Calculated properties

Crystal & Symmetry & Theory & Remark & net magnetic moment μ [μ_B/atom] \\
\hline
Li3VF6 & Pna21 & r²SCAN+U & the magnetic order is undecided & 0.2 \\
Na$_{2}$KRbBr$_{4}$ & R$\bar{3}$m, No. 166 & r²SCAN+rVV10 & - & 0.0 \\
NbLiO$_{2}$F$_{2}$ & C2, No. 5 & r²SCAN+rVV10 & - & 0.0 \\
CaI$_{2}$ & Pbcn, No. 60 & r²SCAN+rVV10 & - & 0.0 \\
BeTe & F-43m & HSE06 hybrid DFT & - & 0.0 \\
KNaAl2Se4 & C2 & r²SCAN+rVV10 & - & 0.0 \\
TcTiH & P4/mmm, No. 123 & r2SCAN meta-GGA & - & 0.0 \\
Pd$_{2}$LuLi$_{2}$ & I4/mmm, No. 139 & r2SCAN meta-GGA & - & 0.0 \\
SnHfBa$_{2}$O$_{6}$ & Fm$\bar{3}$m, No. 225 & HSE06 hybrid DFT & - & 0.0 \\
YRbCs$_{2}$F$_{6}$ & Fm$\bar{3}$m, No. 225 & r2SCAN meta-GGA & - & 0.0 \\
SnLiCl$_{3}$ & R3c, No. 161 & r²SCAN+rVV10 & - & 0.0 \\
ordered Sr$_{0.5}$Ca$_{0.5}$Tl$_{7}$ & P4mm, No. 99 & r2SCAN meta-GGA & - & 0.0 \\
KNb3S6 & P21/m & DFT (PBEsol) & - & 0.0 \\
In2Sn3Te4 & P-3m1 & r2SCAN meta-GGA & - & 0.0 \\
HfNa$_{2}$O$_{3}$ & C2/m, No. 12 & r²SCAN+rVV10 & - & 0.0 \\
HgPd$_{3}$KS$_{2}$ & R$\bar{3}$m, No. 166 & r2SCAN meta-GGA & - & 0.0 \\
AlGeTe & R$\bar{3}$m, No. 166 & vdW-DF3-opt2 & - & 0.0 \\
ordered BSe$_{0.25}$S$_{0.75}$ & R$\bar{3}$m, No. 166 & r²SCAN+rVV10 & - & 0.0 \\
Ge$_{2}$OF$_{2}$ & C2/m, No. 12 & r²SCAN+rVV10 & - & 0.0 \\
CaI$_{3}$SCN & Pmn2$_{1}$, No. 31 & r²SCAN+rVV10 & - & 0.0 \\
IOF3 & P212121 & r²SCAN+rVV10 & - & 0.0 \\
MoFeLi$_{3}$O$_{5}$ & P$\bar{1}$, No. 2 & r2SCAN meta-GGA & - & 0.4 \\
Ge2SbSeBr2 & P-3m1 & HSE06+D3 & - & 0.0 \\
KSm$_2$CuSe$_4$ & #63 & r2SCAN meta-GGA & 4f moments left out & 0.0 \\